Q: What does PBE give for an atomically thin sheet of HfZrSe3S (remark: doubtful: it includes the strain energy of another functional's geometry)?
A: The mixing energy relative to isostructural HfZrS4 and HfZrSe4 sheets is -0.744 meV per atom.

Q: What does PBE give for an atomically thin sheet of HfZrSe2S2 (remark: doubtful: it includes the strain energy of another functional's geometry)?
A: The mixing energy relative to isostructural HfZrS4 and HfZrSe4 sheets is 0.895 meV per atom.